First-principles data

[DFT (LDA)] PbSiS2Se2 (space group C2) (remark: doubtful: it relaxed to a cell whose proportions differ from the given one's by over 8%): G_H = 11.85 GPa, Young's modulus (Voigt–Reuss–Hill average) = 30.38 GPa, VRH Poisson's ratio = 0.282, longitudinal wave velocity of the polycrystalline aggregate = 2.782 km s⁻¹, polycrystalline shear wave velocity = 1.532 km s⁻¹
[PET-MAD-S 1.6 (machine-learned potential)] MgGa2SnN4 (space group Pmm2): G_H = 82.44 GPa, Young's modulus (Voigt–Reuss–Hill average) = 209.0 GPa, VRH Poisson's ratio = 0.268, longitudinal wave velocity of the polycrystalline aggregate = 6.854 km s⁻¹, polycrystalline shear wave velocity = 3.860 km s⁻¹, Debye temperature from elastic constants = 548.0 K
[rVV10] Bi4As2Se3 (space group P-3m1): G_H = 27.52 GPa, Young's modulus (Voigt–Reuss–Hill average) = 68.43 GPa, elastic constant C11 = 93.71 GPa, elastic constant C12 = 25.10 GPa, elastic constant C13 = 28.74 GPa, elastic constant C33 = 56.55 GPa
[PET-OMAD-S (machine-learned potential)] ordered Sn0.25Ge0.25Si0.5O2 (space group Cmm2, no. 35): G_H = 142.7 GPa, Young's modulus (Voigt–Reuss–Hill average) = 357.3 GPa, VRH Poisson's ratio = 0.252, longitudinal wave velocity of the polycrystalline aggregate = 8.757 km s⁻¹, polycrystalline shear wave velocity = 5.042 km s⁻¹, Debye temperature from elastic constants = 793.8 K